Compound, Symmetry, Method, Remark, Result
Cmcm LaRh(010) on I4/m Ba2CaWO6(112), -, r2SCAN+rVV10 with HSE06 band edges, this method failed a lab check: a barrier's change between two metals on one substrate, electron barrier 0.226 eV; hole barrier 4.02 eV
MnFeAl₄, "P4/mmm, No. 123", r2SCAN, -, largest atomic moment 2.89 μB; magnetisation 0.00 T; size of the spin polarisation at Fermi level 0.00 %; lead of parallel spins over the best other order -14 meV per magnetic atom
hexagonal Sr(0001)/α-Zn₂SiO₄(21-31), -, r2SCAN+rVV10, -, shortest distance across 2.30 Å; interface dipole -1.07 eV
TiO₂(101) (rutile type) covered by Cr(110), -, r2SCAN+rVV10, -, spacing 1.34 Å